Computed values

Task: estimate the r2SCAN result for the Be0.3Mg0.7O/4H-SiC heterojunction (remark: a learned potential made the glass).
Answer: gate insulator density ρ_ins 2.767 g/cm3 and insulator's high-frequency relative permittivity ε_∞ 2.797

Task: estimate the r2SCAN+rVV10 with HSE06 band edges result for an Ag(111)/rutile-structured MgF2(100) stack.
Answer: electron injection barrier 2.51 eV